* gaseous Sb(NMe2)2, name: bis(dimethylamido)antimony: ωB97X-D3(BJ) Sb–N interatomic distance (central atom to ligand) 2.011 Å, angle between two Sb–N bonds 93 degrees
* gaseous Sb(NMe2)2⁺, singlet, cation of: bis(dimethylamido)antimony: ωB97X-D3(BJ) Sb–N interatomic distance (central atom to ligand) 1.937 Å, angle between two Sb–N bonds 104 degrees